- hexagonal La2O3 in P-3m1, Hf on La's site next to Sr on La's site, charge +1, spin 1/2, about C1 symmetry, nucleus: Sr with 6 O at 2.41 to 2.76 Å, part of the defect, 5.46 Å from the atom with the most spin: HSE06 (remark: a lower, rearranged state exists; the isotropic part lacks core polarization) ⁸⁷Sr A-tensor principal component with the smallest absolute value 0.07 MHz, strontium-87 hyperfine tensor eigenvalue with the middle absolute value 0.16 MHz, ⁸⁷Sr principal hyperfine coupling constant of largest magnitude 0.17 MHz